Task: estimate the transition-state theory on r2SCAN+rVV10 result for the reaction HfCpCl3 → C5H4Cl3Hf* + H* (by C-H scission; HfCpCl3 = trichloro(cyclopentadienyl)hafnium) at a full inhibitor layer of acetic acid (bound by AcOH → C2H3O2* + ½ H2; 7.6 per nm²), less one molecule per cell, on bare ruthenium(0001) (1.57 nm² periodic slab, gas held at 10 Pa) (remark: not checked against measurements; with estimated vibrations).
Answer: log10 of the prefactor of the reaction from the adsorbed state in s⁻¹ (250 °C) 12.0 and log10 of the rate constant of the reaction from the adsorbed state in s⁻¹ (250 °C) -0.3

Q: What does transition-state theory on r2SCAN+rVV10 give for the reaction Mo(CO)6 → Mo(CO)5* + CO* at a full inhibitor layer of acetic acid (bound by AcOH → C2H3O2* + ½ H2; 7.4 per nm²) on bare W(110) (1.48 nm² cell, gas at 10 Pa) (remark: not checked against measurements; a structure isn't fully relaxed; from a constrained structure, not a true saddle; the inhibitors move aside, over an unknown barrier; with estimated vibrations)?
A: The log10 of the prefactor of the reaction from the adsorbed state in s⁻¹ (250 °C) is 10.0 and the log10 of the rate constant of the reaction from the adsorbed state in s⁻¹ (250 °C) is -46.0.

Q: What does transition-state theory on r2SCAN+rVV10 give for the reaction Mo(cht)(CO)3 → Mo(cht)(CO)2* + CO (Mo(cht)(CO)3 = tricarbonyl(cycloheptatriene)molybdenum) at a full inhibitor layer of acetic acid (bound by AcOH + OH* → C2H3O2* + H2O; 3.4 per nm²), less one molecule per cell, on OH-terminated amorphous SiO2 (4.1 OH nm⁻²) (1.45 nm² periodic slab, gas held at 10 Pa) (remark: not checked against measurements; from a constrained structure, not a true saddle; one patch of a glass that a learned potential made; the slab has a lower form; with estimated vibrations)?
A: The log10 of the prefactor of the reaction from the adsorbed state in s⁻¹ (250 °C) is 12.8 and the log10 of the rate constant of the reaction from the adsorbed state in s⁻¹ (250 °C) is -8.0.

Q: What does transition-state theory on r2SCAN+rVV10 give for the reaction O-H* + Ru(EtCp)(dmpd) → O-Ru(dmpd)* + EtCpH (Ru(EtCp)(dmpd) = (2,4-dimethylpentadienyl)(ethylcyclopentadienyl)ruthenium) on OH-terminated amorphous HfO2 (6.7 OH nm⁻²) (1.19 nm² periodic slab, gas held at 10 Pa) (remark: this method missed its lab check on sticking probabilities; crowded by its periodic images; one patch of a glass that a learned potential made; with estimated vibrations)?
A: The log10 of the prefactor of the reaction from the adsorbed state in s⁻¹ (250 °C) is 11.9 and the log10 of the rate constant of the reaction from the adsorbed state in s⁻¹ (250 °C) is -7.0.

Q: What does transition-state theory on r2SCAN+rVV10 give for the reaction O-H* + MoO2Cl2 → O-MoO2Cl* + HCl at a full inhibitor layer of benzenethiol (bound by PhSH + OH* → C6H5S* + H2O; 2.7 per nm²), less one molecule per cell, on OH-terminated amorphous Al2O3 (7.2 OH nm⁻²) (1.11 nm² periodic slab, gas held at 10 Pa) (remark: not checked against measurements; one patch of a glass that a learned potential made; the slab has a lower form; with estimated vibrations)?
A: The log10 of the prefactor of the reaction from the adsorbed state in s⁻¹ (400 °C) is 13.2 and the log10 of the rate constant of the reaction from the adsorbed state in s⁻¹ (400 °C) is 3.8.

Q: What does transition-state theory on r2SCAN+rVV10 give for the reaction RuCpEt(CO)2 → Ru(C5H5)Et(CO)* + CO (RuCpEt(CO)2 = dicarbonyl(cyclopentadienyl)(ethyl)ruthenium) at a full inhibitor layer of acetylacetone (enol) (bound by Hacac + NH2* → C5H7O2* + NH3; 3.4 per nm²) on amorphous Si3N4 with surface densities of 4.3 NH2 and 4.3 NH per nm² (1.16 nm² periodic slab, gas held at 10 Pa) (remark: not checked against measurements; a structure isn't fully relaxed; from a constrained structure, not a true saddle; its edge-sharing tetrahedra may be unusually reactive; one patch of a glass that a learned potential made; the slab has a lower form; with estimated vibrations)?
A: The log10 of the prefactor of the reaction from the adsorbed state in s⁻¹ (250 °C) is 13.5 and the log10 of the rate constant of the reaction from the adsorbed state in s⁻¹ (250 °C) is -59.0.